Computed values

| crystal | theory | specific interface energy γ_i [J/m²] |
|---|---|---|
| Ti₃Ir on top of CdS (0001) | r²SCAN | -1.14 |
| ZrSi on top of Si (110), with segregated As | r²SCAN | 1.28 |
| NiAs on top of Ge (110) | r²SCAN | 0.71 |
| Hf₅Si₃ on top of AlGaN₂ (0001̄) | r²SCAN | -0.90 |
| V₅Si₃ on top of SiGe (100) | r²SCAN | 1.71 |
| VSb₂ on top of 3C-SiC (100) | r²SCAN | 1.49 |
| V₃Rh on top of H-terminated diamond (100) | r²SCAN | 2.92 |
| PtCoO₂ on top of c-BN (001) | r²SCAN | -1.22 |
| ScNi₅ on top of BeTe (001) | r²SCAN | 0.18 |
| Mg on top of O-terminated diamond (110) | r²SCAN | -2.21 |
| LaNi₃ on top of GaN (0001̄) | r²SCAN | 1.07 |
| Ca on AlSb(001) | r²SCAN | -2.48 |
| NbC on α-Ga2O3(0001) | r²SCAN | -1.17 |
| NiGa on top of ZnSe (110) | r²SCAN | 1.10 |
| PtZn on top of AlN (101̄0) | r²SCAN | 2.44 |
| Re on top of CdZnTe₂ (001) | r²SCAN | 1.73 |
| Zr₂Rh on top of 4H-SiC (0001) | r²SCAN | 0.69 |
| Nb3Ga2 on InAs(001) | r²SCAN | 0.57 |
| TiSi₂ on top of Si (100), with segregated Er | r²SCAN | 1.22 |
| Sc on top of GaSb (110) | r²SCAN | -2.24 |
| Ta₂Si on top of Si (100), with segregated Se | r²SCAN | 1.37 |
| Pd₂B on top of c-BN (001) | r²SCAN | 4.39 |
| VB₂ on top of SiGe (100) | r²SCAN | 1.80 |
| ZrNi2Ga on AlSb(001) | r²SCAN | 0.43 |
| Zr₂Pd on top of H-terminated diamond (111) | r²SCAN | 0.56 |
| CuZn on top of Si (110) | r²SCAN | 1.10 |
| VNi2Ga on α-Ga2O3(0001) | r²SCAN | 1.23 |
| Sc5Si3 on ZnO(0001) | r²SCAN | -4.31 |
| LaRu₂ on top of GaN (101̄0) | r²SCAN | 0.48 |
| Rh₃Se₈ on top of 6H-SiC (0001̄) | r²SCAN | 1.29 |
| ScCo on c-BN(001) | r²SCAN | 3.36 |
| ErSi on top of Si (110), with segregated Zn | r²SCAN | 0.94 |